DFT results

| compound | space group | system | theory | remark | result |
|---|---|---|---|---|---|
| m-HfO₂ | - | Ir_{Hf}, N↑ − N↓ equivalent to 0 μB at q = +1 and 1 μB at q = 0 | hybrid DFT (HSE06) | the spin is unsure; a lower electronic state was found; from an extrapolated curve; such barriers missed their lab check, and real ones can be far lower | classical activation energy for electron capture at charge +1, from the CC diagram 2.27 eV |
| beta-Si₃N₄ | - | Au_{Si}, N↑ − N↓ equivalent to 2 μB at q = +1 and 1 μB at q = 0 | hybrid DFT (HSE06) | the spin is unsure; such barriers missed their lab check, and real ones can be far lower | classical hole-capture energy barrier from the crossing of the configuration-coordinate curves, initial charge 0 0.01 eV; Marcus barrier for hole capture in charge state 0 0.02 eV |
| diamond cubic Si | No. 227 | C_{Si}–v_{Si}, N↑ − N↓ equivalent to 1 μB at q = -1 and 0 μB at q = -2 | HISS | the spin is unsure; such barriers missed their lab check, and real ones can be far lower | classical activation energy for electron capture at charge -1, from the CC diagram 0.09 eV; nonradiative electron capture barrier in the Marcus approximation, charge state -1 before capture 0.06 eV |
| alpha-GaN | - | W_{Ga}, N↑ − N↓ equivalent to 1 μB at q = +2 and 2 μB at q = +1 | hybrid DFT (HSE06) | such barriers missed their lab check, and real ones can be far lower | classical activation energy for electron capture at charge +2, from the CC diagram 0.21 eV; nonradiative electron capture barrier in the Marcus approximation, charge state +2 before capture 0.18 eV; Marcus barrier for hole capture in charge state +1 0.65 eV |